First-principles data

| formula | symmetry | case | method | remark | result |
|---|---|---|---|---|---|
| BaSiF6 (barium silicofluoride) | Fm-3m, no. 225 | (110) facet, 12.1 Å thick layer | r²SCAN-L | - | ionization potential 7.40 eV |
| ordered Sc0.75In0.125Ga0.125N | C2, no. 5 | - | r2SCAN | - | hole mass (harmonic mean over directions) 0.587 m_e; energy of mixing from Sc3InN4 and Sc3GaN4 in the C2/c structure 7.708 meV/atom |
| Hf3S2SeTe3 | R3, no. 146 | sheet, 1 layer thick | mBEEF | - | ionization potential 5.09 eV |
| Mg4CuZn | - | (100) film, ca. 13 Å thick | optPBE-vdW | - | calculated band gap 0.00 eV |
| Ti2ZrMoSe8 | - | Sb_Se center (next to 1 Mo and 2 Ti) in a sheet, substituted fraction x = 1/16 | PBEsol | - | density of states within about 0.4 eV of the Fermi level 0.487 states/eV per atom; spin polarisation near the Fermi level 0.67 %; net spin moment of the cell 1.161 μB; largest spin moment on one atom 0.583 μB |
| AuAg4In | Cmmm, no. 65 | - | SevenNet-0 (machine-learned potential) | - | formation energy -0.06 eV per atom |
| WRuNiSi3 | R3m | (11-20) surface, 5.8 Å film | LDA | doubtful: it includes the strain energy of another functional's geometry | surface energy 2.14 J/m² |
| Ni6Zn2N | P4/mmm, no. 123 | Co_Zn center, substituted fraction x = 1/8 | HSE06 | - | net spin moment of the cell 10.66 μB; largest spin moment on one atom 2.353 μB |
| ordered Hf0.6Zr0.4Se2 | - | vanadium dopant on a Zr site in a sheet, substituted fraction x = 1/4 | HSE06 | doubtful: the moment doesn't fit the electron count, so bands are partly filled on this k-mesh | calculated widest gap near the Fermi level 0.979 eV; calculated gap between filled and empty levels 0.000 eV; net spin moment of the cell 2 μB; largest spin moment on one atom 1.909 μB |
| HfZrO | Cmmm, no. 65 | - | MACE-MPA-0 (machine-learned potential) | - | volume 15.9 Å³ per atom |
| WAl5 | P6322 | - | HSE12s | - | density of states within about 0.4 eV of the Fermi level 0.166 states/eV per atom |
| LaPdP | P63/mmc, no. 194 | - | HSE06 | doubtful: it includes the strain energy of another functional's geometry | formation energy -1.53 eV per atom |
| fluorite-type PtSn2 | - | Co_Pt center, substituted fraction x = 1/8 | r2SCAN | - | substitution energy 1.37 eV |
| TiTe (titanium monotelluride) | Pnma, no. 62 | (010) facet, 11.0 Å thick layer | r2SCAN | - | density of states within about 0.2 eV of the Fermi level 0.625 states/eV per atom |
| ScAgGa | Immm, no. 71 | (100) facet, 8.9 Å thick layer | HISS | - | density of states within about 0.2 eV of the Fermi level 0.542 states/eV per atom |
| LaCoNiAs2 | - | (100) film, ca. 8 Å thick | PBEsol | - | net magnetic moment 0.10 μB per atom |
| ordered Hf4AuSi0.5Ge0.5C2 | Imm2, no. 44 | - | PET-OMat-S (machine-learned potential) | - | formation energy -0.80 eV per atom |
| NpIr2Si2 | P4/nmm, no. 129 | (100) facet, 8.2 Å thick layer | r2SCAN | not the ground state | work function 4.33 eV |
| MnFe5Co2 | I4/mmm, no. 139 | neutral B_i center, 32-atom supercell | r2SCAN | - | largest shift of a host atom 0.396 Å |
| La2ScAg | P4mm | (110) surface, 10.0 Å film | r2SCAN | - | mean distance to the nearest neighbour 3.037 Å; distance between the film's outermost nuclei 7.876 Å; shortest distance between two atoms 2.766 Å |
| RbInSeS | P2/m | - | SevenNet-l3i5 (machine-learned potential) | - | shear modulus (Hill average) 15.83 GPa; Young's modulus (Hill average) 41.28 GPa; highest zone-centre vibration of the computed cell 223.0 cm⁻¹; energy of mixing from RbInS2 and RbInSe2 in the R-3m structure 12.84 meV/atom; Poisson's ratio (Hill average) 0.304; longitudinal speed of sound in a polycrystal 3.482 km/s |
| BaCuAs | P213, no. 198 | (001) facet, 13.2 Å thick layer | HSE06 | - | surface energy 0.60 J/m² |
| Mg3La2YAg3 | Amm2, no. 38 | - | PET-OMat-S (machine-learned potential) | - | volume 25.5 Å³ per atom |
| MgAl2GeN4 | I-42m, no. 121 | - | r2SCAN | doubtful | hole mass (harmonic mean over directions) 0.744 m_e |
| gersdorffite-P213 (nickel sulfarsenide) | - | neutral S_Ni center, relative to the pure elements, supercell of 24 atoms | r²SCAN+rVV10 | doubtful: it includes the strain energy of another functional's geometry | formation energy 2.20 eV |
| Ni8In2Bi | P4/mmm, no. 123 | Co_Ni center (site 2 of 3), substituted fraction x = 1/32 | r2SCAN | - | substitution energy 0.35 eV |
| GaAl2As3 | P3m1 | (11-20) surface, 6.0 Å film | PBEsol | - | surface energy 0.82 J/m² |
| ordered In0.5Ga0.5Sb | C222, no. 21 | Hg_In center, substituted fraction x = 1/8 | LAK | - | density of states within about 0.4 eV of the Fermi level 0.357 states/eV per atom |
| Ag2Cu3 | P4/mmm, no. 123 | (100) facet, 6.9 Å thick layer | r2SCAN | - | surface energy 1.38 J/m² |
| Y7Co2Te2 | Imm2, no. 44 | S_Te center (8-fold site), substituted fraction x = 1/6 | r2SCAN | - | substitution energy -0.73 eV |
| Pd2GeSi | P4mm | (110) surface, 19.3 Å film | OFR2 | - | density of states within about 0.2 eV of the Fermi level 0.243 states/eV per atom |
| Ti4N3 | R-3m | (11-20) surface, 5.9 Å film | PBEsol | - | surface energy 2.92 J/m² |